{"compound": "hexagonal close-packed Rh", "system": "+1% uniaxial strain along [0001]", "method": "PET-OMAD-S (machine-learned potential)", "energy relative to the unstrained structure [meV atom⁻¹]": 1.331, "σ (uniaxial, tension positive) [GPa]": 3.217}
{"compound": "Ca4Mg7Zn", "space_group": "Amm2", "system": "+1% biaxial strain in the (001) plane", "method": "DFT-LDA", "remark": "doubtful", "energy relative to the unstrained structure [meV atom⁻¹]": 1.491}
{"compound": "orthorhombic W2MoSi6", "space_group": "C222", "system": "+2.4% uniaxial strain along [100], other dimensions held", "method": "DFT (PBE)", "energy relative to the unstrained structure [meV atom⁻¹]": 9.436, "σ (uniaxial, tension positive) [GPa]": 9.050}
{"compound": "orthorhombic Ag5In3Sb4", "space_group": "Pmm2", "system": "+0.8% biaxial strain in the (001) plane", "method": "MACE-MPA-0 (machine-learned potential)", "energy relative to the unstrained structure [meV atom⁻¹]": 0.398, "average in-plane stress (tensile positive) [GPa]": 0.311}
{"compound": "rhombohedral GaSc3O6", "space_group": "R3", "system": "+0.5% biaxial strain in the (0001) plane", "method": "r2SCAN meta-GGA", "energy relative to the unstrained structure [meV atom⁻¹]": 0.600, "average in-plane stress (tensile positive) [GPa]": 1.946}
{"compound": "BaTiO3", "space_group": "Amm2", "system": "+2% uniaxial strain along [010]", "method": "SevenNet-0 (machine-learned potential)", "energy relative to the unstrained structure [meV atom⁻¹]": 2.130, "σ (uniaxial, tension positive) [GPa]": 2.394}
{"compound": "rhombohedral ordered Ta0.5Nb0.5C", "space_group": "R-3m", "system": "+3.6% biaxial strain in the (0001) plane, other dimensions held", "method": "MACE-MPA-0 (machine-learned potential)", "energy relative to the unstrained structure [meV atom⁻¹]": 67.01, "average in-plane stress (tensile positive) [GPa]": 23.83}
{"compound": "W6Mo", "space_group": "Fmmm", "system": "+1.5% uniaxial strain along [010]", "method": "PET-OMat-S (machine-learned potential)", "energy relative to the unstrained structure [meV atom⁻¹]": 3.838, "σ (uniaxial, tension positive) [GPa]": 5.117}
{"compound": "orthorhombic HfO2", "space_group": "Pca21", "system": "-0.8% uniaxial strain along [010]", "method": "PET-MAD-S 1.6 (machine-learned potential)", "energy relative to the unstrained structure [meV atom⁻¹]": 0.782, "σ (uniaxial, tension positive) [GPa]": -2.764}
{"compound": "CeRu2Si2", "space_group": "I4/mmm", "system": "-1% biaxial strain in the (001) plane", "method": "SevenNet-0 (machine-learned potential)", "energy relative to the unstrained structure [meV atom⁻¹]": 2.720, "average in-plane stress (tensile positive) [GPa]": -2.573}
{"compound": "cubic diamond (C)", "system": "-1.5% biaxial strain in the (001) plane, other dimensions held", "method": "LCBOP (force field)", "energy relative to the unstrained structure [meV atom⁻¹]": 9.810, "average in-plane stress (tensile positive) [GPa]": -19.06}
{"compound": "hexagonal CoNi4Cu5", "space_group": "P-6m2", "system": "-2.25% biaxial strain in the (0001) plane", "method": "PET-MAD-S 1.6 (machine-learned potential)", "energy relative to the unstrained structure [meV atom⁻¹]": 15.30, "average in-plane stress (tensile positive) [GPa]": -10.66}
{"compound": "ScAl2GaO6", "space_group": "R3", "system": "+2.25% shear strain between [1-100] and [0001]", "method": "r2SCAN meta-GGA", "energy relative to the unstrained structure [meV atom⁻¹]": 1.590, "σ_shear [GPa]": 2.326}
{"compound": "MoSSe", "system": "sheet, +1.6% uniaxial strain in its plane, at right angles to a shortest lattice vector, other dimensions held", "method": "MACE-MPA-0 (machine-learned potential)", "energy relative to the unstrained structure [meV atom⁻¹]": 3.145, "uniaxial stress as force per unit width (positive for tension) [N/m]": 1.995}
{"compound": "rhombohedral Sc3BiO6", "space_group": "R3", "system": "+1% uniaxial strain along [0001]", "method": "MACE-MPA-0 (machine-learned potential)", "energy relative to the unstrained structure [meV atom⁻¹]": 0.665, "σ (uniaxial, tension positive) [GPa]": 1.606}
{"compound": "cubic BaSnO3", "space_group": "Pm-3m", "system": "-1% uniaxial strain along [001]", "method": "revPBE", "remark": "doubtful: it includes the strain energy of another functional's geometry", "energy relative to the unstrained structure [meV atom⁻¹]": 1.775}
{"compound": "Hg5Se4Te", "space_group": "I-4m2", "system": "+1.5% uniaxial strain along [100], other dimensions held", "method": "DFT (PBEsol)", "energy relative to the unstrained structure [meV atom⁻¹]": 1.501, "σ (uniaxial, tension positive) [GPa]": 1.095}
{"compound": "orthorhombic AgLiS", "space_group": "Cmcm", "system": "+2% biaxial strain in the (010) plane", "method": "DFT-LDA", "energy relative to the unstrained structure [meV atom⁻¹]": 1.652, "average in-plane stress (tensile positive) [GPa]": 0.846}
{"compound": "hexagonal ordered GaTe0.5Se0.5", "space_group": "P63mc", "system": "+1.5% biaxial strain in the (0001) plane", "method": "DFT-LDA", "energy relative to the unstrained structure [meV atom⁻¹]": 3.247, "average in-plane stress (tensile positive) [GPa]": 1.354}
{"compound": "orthorhombic ordered Sn0.1Si0.4Ge0.5", "space_group": "Imm2", "system": "+4.5% shear strain between [001] and [100]", "method": "DFT (PBE)", "energy relative to the unstrained structure [meV atom⁻¹]": 8.801, "σ_shear [GPa]": 2.661}
{"compound": "orthorhombic Li2TiO3", "space_group": "Immm", "system": "+1.12% shear strain between [001] and [100]", "method": "PET-MAD-S 1.6 (machine-learned potential)", "energy relative to the unstrained structure [meV atom⁻¹]": 0.057, "σ_shear [GPa]": 0.243}
{"compound": "monoclinic ordered ZnSi0.5Ge0.5P2", "space_group": "Pc", "system": "+3.6% biaxial strain in the (010) plane", "method": "PET-OMat-S+D3(BJ) (machine-learned potential)", "energy relative to the unstrained structure [meV atom⁻¹]": 26.74, "average in-plane stress (tensile positive) [GPa]": 5.854}
{"compound": "skutterudite IrSb3", "system": "-2.4% uniaxial strain along [111], other dimensions held", "method": "DFT (PBEsol)", "energy relative to the unstrained structure [meV atom⁻¹]": 8.495, "σ (uniaxial, tension positive) [GPa]": -4.613}
{"compound": "PbSn3O4", "system": "sheet, +1.2% uniaxial strain along a shortest lattice vector", "method": "DFT (PBEsol)", "energy relative to the unstrained structure [meV atom⁻¹]": 0.195, "uniaxial stress as force per unit width (positive for tension) [N/m]": 0.193}